PET-OMat-S (machine-learned potential) gives PdCo₂PtGe₂ in P3m1 an elastic constant C44 of 42.44 GPa, a Poisson's ratio (Hill average) of 0.379, a longitudinal speed of sound in a polycrystal of 4.044 km/s, a transverse speed of sound in a polycrystal of 1.783 km/s and an elastic Debye temperature of 248.4 K.
LDA predicts that FePdS₂ in P6̄m2 (-1% [0001] uniaxial strain) has a density of states within about 0.2 eV of the Fermi level of 0.804 states/eV per atom, a mean Fermi velocity of 2.981 10⁵ m/s, a largest spin moment on one atom of 0.000 μB and a spin polarisation near the Fermi level of -22.33 %.
HSE06+D3 predicts that C₂H₆Zn in P2₁/c (under 8 GPa pressure) (remark: without LO-TO splitting) has a top optical phonon of 3206 cm-1.
In the lab, unstrained CoFe (Pm-3m) shows an ordered moment of 2.8 μB (for Fe, ordered alloy, approximate, neutron diffraction and magnetization). r2SCAN gives CsCl-type CoFe ((110) in-plane biaxial strain of +4.5%, no out-of-plane cell relaxation) a density of states within about 0.2 eV of the Fermi level of 0.274 states/eV per atom, a mean Fermi velocity of 7.560 10⁵ m/s, a spin polarisation near the Fermi level of -1.99 %, a largest spin moment on one atom of 3.183 μB, an orbital moment of the most magnetic element of 0.047 μB and an energy relative to the unstrained cell of 61.61 meV/atom.
r2SCAN gives MgLaLuO₄ in Aem2 (under 2 GPa pressure) a volume of 12.6 Å³/atom.
MACE-MPA-0 (machine-learned potential) predicts that Au₇Cu₂In₂ in C2/m has a volume of 18.9 Å³/atom.
LDA gives CrGa₁₂ in Im3̄ (remark: doubtful: it includes the strain energy of another functional's geometry) an energy of formation of -0.01 eV/atom.
MEAM (force field) gives MnCoNi4 in Pmmm a lowest optical phonon at the zone centre (negative if imaginary) of 107.7 cm⁻¹.
r2SCAN predicts that ZnCd₃SeTe₃ in Amm2 has a volume of 31.9 Å³/atom.
optB88-vdW predicts that WTa2VC3 in R3m (remark: doubtful: it includes the strain energy of another functional's geometry) has an energy of formation of -0.49 eV/atom.
r2SCAN gives BTe₃O₃F₁₅ in P6₃/m ((0001) in-plane biaxial strain of +3%, no out-of-plane cell relaxation) a calculated band gap of 5.29 eV.
PBEsol predicts that Sn₅ZnSe₅Te in Pmm2 has a volume of 26.2 Å³/atom.
PBEsol gives VWCr₄ in Pmma a density of 9.864 g/cm³, a mean distance to the nearest neighbour of 2.478 Å, a lattice constant a of 4.729 Å, a lattice constant b of 4.723 Å, a lattice constant c of 6.675 Å and a mean distance from the V site to its 16 nearest neighbours of 2.792 Å.
SCAN+rVV10 predicts that Hg₂MgSSe₂ in P3̄m1 has a density of states within about 0.2 eV of the Fermi level of 0.375 states/eV per atom.
LMBJ predicts that BaSrTe₂O₈ in P3̄m1 has a calculated band gap of 5.32 eV.
HSE06 gives AsS₂ in P3̄m1 (remark: doubtful) a mean Fermi velocity of 6.318 10⁵ m/s.